Computed values

ordered Si1.5Ge1.5N4 [Pm], +2.25% biaxial strain in (010), no Poisson relaxation by GGA-PBEsol -> mean in-plane stress, positive in tension 10.81 GPa
SnWO5 [Pmn21], -1.5% biaxial strain in the (010) plane by r²SCAN -> mean in-plane stress, positive in tension -6.762 GPa
ordered Mo0.5W0.5O3 [P4mm], +2.4% biaxial strain in (110), no Poisson relaxation by CHGNet 0.3.0 (machine-learned potential) -> mean in-plane stress, positive in tension 7.909 GPa
Cu6SeS5 [Cm], -2.4% biaxial strain in (010), no Poisson relaxation by GGA-PBEsol (remark: doubtful) -> mean in-plane stress, positive in tension -5.529 GPa
CsSnI2Br [P4/mmm], +1.6% biaxial strain in the (001) plane by DFT-LDA -> mean in-plane stress, positive in tension 0.846 GPa
Ag3CuIn8 [C222], (001)-plane biaxial strain: -1.5% by r²SCAN -> mean in-plane stress, positive in tension -2.412 GPa
K2ClBr [R-3m], -3% biaxial strain in the (0001) plane by GGA-PBEsol -> mean in-plane stress, positive in tension -0.784 GPa
BaSr2Ti3O9 [P-3m1], +2% biaxial strain in (11-20), no Poisson relaxation by GGA-PBEsol -> mean in-plane stress, positive in tension 8.029 GPa
HfZrTi2O8 [I-4], (001)-plane biaxial strain: -2.4% by GGA-PBE -> mean in-plane stress, positive in tension -11.63 GPa
Ge2SiN4 [P21/m], (001)-plane biaxial strain: -1.5% by GGA-PBE -> mean in-plane stress, positive in tension -5.813 GPa
Sr2HfTiO6 [Amm2], +1.5% biaxial strain in (001), no Poisson relaxation by r²SCAN -> mean in-plane stress, positive in tension 5.684 GPa
GaAl2 [P-3m1], -1.2% biaxial strain in the (0001) plane by r²SCAN (remark: doubtful: the k-mesh, or the interpolation on it, may be too coarse) -> mean in-plane stress, positive in tension -2.725 GPa
BP [P-6m2], +2% biaxial strain in (0001), no Poisson relaxation by rev-vdW-DF2 -> mean in-plane stress, positive in tension 9.295 GPa
Sn2GeSeTe2 [P-3m1], (0001)-plane biaxial strain: -0.8% by GGA-PBE -> mean in-plane stress, positive in tension -0.548 GPa
Ba2SrSn3O9 [P4/mmm], +3% biaxial strain in (001), no Poisson relaxation by GGA-PBEsol -> mean in-plane stress, positive in tension 9.317 GPa
ordered Ge0.375Si0.625 [Pmm2], (001)-plane biaxial strain: +3% by AM05 -> mean in-plane stress, positive in tension 4.021 GPa
ordered Sn0.5Ge0.5S [Cm], +1.5% biaxial strain in (001), no Poisson relaxation by r²SCAN (remark: doubtful: it relaxed to a cell whose proportions differ from the given one's by over 8%) -> mean in-plane stress, positive in tension 1.049 GPa
Au5Ag6In3 [P3m1], -2.25% biaxial strain in the (0001) plane by GGA-PBEsol -> mean in-plane stress, positive in tension -3.963 GPa
SbNb2AsO10 [Pm], +2.4% biaxial strain in the (001) plane by r²SCAN -> mean in-plane stress, positive in tension 6.891 GPa
Co2PtPd [Pmmm], (001)-plane biaxial strain: +0.75% by EAM (force field) -> mean in-plane stress, positive in tension 2.305 GPa
CuBiSeCl2 [Cmcm], (001)-plane biaxial strain: +1.6% by rev-vdW-DF2 (remark: doubtful) -> mean in-plane stress, positive in tension 0.841 GPa
Pb2ZrSnO6 [Amm2], +2% biaxial strain in (001), no Poisson relaxation by GGA-PBEsol -> mean in-plane stress, positive in tension 5.907 GPa
Au2In6Sn [P-3m1], +2.4% biaxial strain in (0001), no Poisson relaxation by GGA-PBEsol -> mean in-plane stress, positive in tension 2.726 GPa
ordered Sn0.25Si0.75O2 [C2], (001)-plane biaxial strain: -3.6% by MACE-MPA-0 (machine-learned potential) -> mean in-plane stress, positive in tension -1.246 GPa